Calculated properties

When an adsorbed Pd monomer on Si(100)-(2×1) with one H at each end of every surface dimer is calculated with rev-vdW-DF2 (remark: the same calculation in r2SCAN+rVV10 missed its lab check on metal adatoms; the adatom is metastable, as it's lower once it enters or rearranges the surface), the adsorption energy from the free atom (negative if bound) is -3.138 eV.